Calculated properties

Ni2W2Si3Ge (#99) | optPBE-vdW | average volume per atom 13.6 Å³ per atom
La3Pt2CuIn3 (P-62m) | HSE06 | formation energy -0.94 eV per atom
Co4AsP3O4 (#8) | evGW0@r2SCAN | calculated minimum direct energy gap 1.489 eV
AgSnBi2Te4 (#10), at p = 2 GPa | r²SCAN | near-Fermi-level density of states (DOS, window half-width ≈ 0.2 eV) 0.588 states/eV per atom